The reaction O-GaEt2* + H2O2 → O-GaEt(OOH)* + C2H6 (co-reactant's ligand exchange; following O-H* + GaEt3 → O-GaEt2* + C2H6; the grafted Ga is bonded to one O and one OH of the surface) on α-cristobalite SiO2(101) with a single-silanol surface concentration of 4.9 × 10¹⁴ cm⁻² (calculated in a cell of 1.63 square nanometers) was studied in r2SCAN+rVV10, where its d_Ga–O (newly formed bond, final state) equals 1.87 Å and its d_H–O (newly formed bond, final state) equals 0.98 Å.